## initially clean In<sub>0.5</sub>Ga<sub>0.5</sub>As(110) after adsorption of 12.3 Cl atoms per nm², 1.46 nm² cell
r²SCAN+rVV10 results
remark: a rebuilt layer, which a real surface needn't reach; from a provisional projection; the alloy is an ordered stand-in
average ICOHP of the Cl-In bonds for added Cl coordinated to 1 In: -5.16 eV
⟨ICOBI⟩(Cl–In), added Cl, CN_In = 1: 0.76